First-principles data

Task: estimate the PET-MAD-S 1.6 (machine-learned potential) result for Li4BaNaSi2 (space group Pmm2) (1 + 1 superlattice).
Answer: Debye temperature from elastic constants 334.0 K

Q: What does PET-OMat-S (machine-learned potential) give for Cd₂MgZnSeTe₃ (space group Pm, no. 6) (1 + 1 superlattice)?
A: The Debye temperature from elastic constants is 183.6 K.

Task: estimate the MACE-MPA-0 (machine-learned potential) result for Ca4AsPO (space group I4mm) (1 + 1 superlattice).
Answer: Debye temperature from elastic constants 417.5 K

Q: What does PBE+D3 give for In3PAs2 (space group Imm2) (remark: doubtful)?
A: The Debye temperature from elastic constants is 245.3 K.

Task: estimate the PET-OMat-S+D3(BJ) (machine-learned potential) result for MgSn₂I₃Br₃ (space group P31m, no. 157) (1 + 1 superlattice).
Answer: Debye temperature from elastic constants 144.3 K

Q: What does MACE-MPA-0 (machine-learned potential) give for HfVSiGe (space group Pmm2, no. 25) (remark: doubtful: it relaxed to a cell whose proportions differ from the given one's by over 8%)?
A: The Debye temperature from elastic constants is 301.1 K.

Q: What does PET-MAD-S 1.6 (machine-learned potential) give for AlGaNP (space group Pc) (2 + 2 superlattice)?
A: The Debye temperature from elastic constants is 544.4 K.

Task: estimate the PET-OMat-S (machine-learned potential) result for Pb₂HfTiN₄ (space group Cm, no. 8) (1 + 1 superlattice).
Answer: Debye temperature from elastic constants 258.7 K

Q: What does DFT-PBE give for H2CaCdO2Cl2 (space group P3m1) (1 + 1 superlattice)?
A: The Debye temperature from elastic constants is 254.9 K.

Q: What does PET-MAD-S 1.6 (machine-learned potential) give for Cs2LiBi (space group Cmcm)?
A: The Debye temperature from elastic constants is 108.8 K.

Task: estimate the MACE-MPA-0 (machine-learned potential) result for Sr₂BiTaO₆ (space group Amm2, no. 38).
Answer: Debye temperature from elastic constants 180.0 K

Q: What does PET-OMAD-S (machine-learned potential) give for Ti2W2CN (space group Imm2)?
A: The Debye temperature from elastic constants is 422.1 K.

Task: estimate the SevenNet-l3i5 (machine-learned potential) result for Na₆ZnAl₂ (space group C2/m, no. 12).
Answer: Debye temperature from elastic constants 217.8 K

Task: estimate the SevenNet-0 (machine-learned potential) result for InGaAl₂O₆ (space group Cm, no. 8) (1 + 1 superlattice).
Answer: Debye temperature from elastic constants 536.0 K

Q: What does PET-OMAD-S (machine-learned potential) give for In₂AlGaSb₄ (space group Pm, no. 6) (1 + 1 superlattice)?
A: The Debye temperature from elastic constants is 220.3 K.

Task: estimate the MACE-MPA-0 (machine-learned potential) result for InGaNAs (space group Pc) (2 + 2 superlattice).
Answer: Debye temperature from elastic constants 264.2 K

Task: estimate the MACE-MPA-0 (machine-learned potential) result for YNbO4 (space group P2/c).
Answer: Debye temperature from elastic constants 476.7 K